Computed values

Si$_{2}$H$_{6}$ on Co/Si-terminated CoSi(100) with 3.4 preadsorbed CO per nm² (A = 1.17 nm²) was studied in r2SCAN+rVV10//rev-vdW-DF2 (remark: the same calculation in rev-vdW-DF2 missed its lab check on clean surfaces; it may split as it lands; the slab's lower magnetic state isn't used), where its E$_{ads}$ (negative if bound) equals -2.60 eV.
AlH(CH$_{3}$)$_{2}$ on Al/Ir-terminated IrAl(110) with 2.9 preadsorbed PF$_{3}$ per nm² (A = 1.02 nm²) was studied in r2SCAN+rVV10//rev-vdW-DF2 (remark: the same calculation in rev-vdW-DF2 missed its lab check on clean surfaces; a bond is so stretched that an adsorbate may be little more than its pieces), where its E$_{ads}$ (negative if bound) equals -3.08 eV.
TaCl$_{5}$ adsorption on chlorinated monoclinic HfO$_{2}$($\bar{1}$11) bearing 2.3 μ1-Cl and 6.9 μ2-Cl per nm² (non-dissociative adsorption, θ = 0.76 nm⁻²) was studied in r2SCAN+rVV10 in VASP (remark: not checked against measurements), where its adsorption energy E$_{ads}$ (negative = exothermic) equals -0.69 eV.
Within HSE06-D3//r2SCAN+rVV10, SiMe3Cl adsorbed on amorphous Si3N4 with 4.3 F and 4.3 NH per nm² (non-dissociative adsorption, θ = 0.86 nm⁻²) (remark: not checked against measurements; one small patch, and a learned potential made the glass; the surface is metastable, as it has a lower form) is found to have an adsorption energy E$_{ads}$ (negative = exothermic) of -0.73 eV.
Within r2SCAN+rVV10//rev-vdW-DF2, N$_{2}$H$_{4}$ adsorbed on Ru(10$\bar{1}$5) precovered with 2,4-dimethylpentadienyl at 1.2 per nm² (1.69 nm² cell, dmpd: 2,4-dimethylpentadienyl) (remark: the same calculation in rev-vdW-DF2 missed its lab check on clean surfaces) is found to have an E$_{ads}$ (negative if bound) of -1.76 eV.
Within RPBE-D3//r2SCAN+rVV10, Sn(NMe2)4 adsorbed on fluorinated rutile TiO2(110), with 5.2 terminal F and 5.2 bridging F per nm² (non-dissociative adsorption, θ = 0.87 nm⁻²) (remark: not checked against measurements; the gap nearly closes, so it's sensitive to the cell and method; depends on the slab's thickness; the surface is metastable, as it has a lower form) is found to have an adsorption energy E$_{ads}$ (negative = exothermic) of -1.40 eV.
Ir(hfac)(CO)2 adsorbed on Ir(111) precovered with 23.0 B per nm² (1.61 nm² cell, hfac: hexafluoroacetylacetonate) was studied in RPBE//rev-vdW-DF2 (remark: the same calculation in rev-vdW-DF2 missed its lab check on clean surfaces; the surface itself rearranges; the layer rearranges into a higher form than its reference, and a lower one may exist; the layer has a lower arrangement that the search missed; the search may have missed a lower arrangement of the layer), where its E$_{ads}$ (negative if bound) equals -0.87 eV and its weakening of adsorption relative to the clean surface (positive if weaker) equals -0.80 eV.
NH2 adsorbed on fluorinated α-Al2O3(0001), with 5.1 terminal F and 5.1 bridging F per nm² (coverage 0.73 per nm², intact) was studied in RPBE-D3//r2SCAN+rVV10 (remark: not checked against measurements), where its adsorption energy E$_{ads}$ (negative = exothermic) equals -1.25 eV.
cyclo[CH$_{2}$CH$_{2}$CH$_{2}$CH$_{2}$CH$_{2}$CH$_{2}$](ads) on Rh(100) was studied in RPBE//rev-vdW-DF2 (remark: the same calculation in rev-vdW-DF2 missed its lab check), where its E$_{ads}$ (negative if bound) equals 0.32 eV and its formation energy referenced to gas-phase CH$_{4}$ and H$_{2}$ equals 5.04 eV.
aniline adsorbed on AlN(10-10), with one OH on each top Al and one H on each top N (coverage 1.08 per nm², intact) was studied in RPBE-D3//r2SCAN+rVV10 (remark: not checked against measurements; the surface is metastable, as it has a lower form), where its adsorption energy E$_{ads}$ (negative = exothermic) equals -0.64 eV.
Within ωB97M-V//r2SCAN+rVV10, CF4 adsorbed on Ge(100)-(2×1), with one H on each dimer atom (coverage 0.78 per nm², intact) (remark: not checked against measurements) is found to have an adsorption energy E$_{ads}$ (negative = exothermic) of -0.21 eV.
Within RPBE//rev-vdW-DF2, C$_{6}$H$_{6}$ on the Mo/Si-terminated (110) surface of tetragonal MoSi$_{2}$ (remark: the same calculation in rev-vdW-DF2 missed its lab check) is found to have an E$_{ads}$ (negative if bound) of 0.30 eV and a formation energy referenced to gas-phase CH$_{4}$ and H$_{2}$ of 7.30 eV.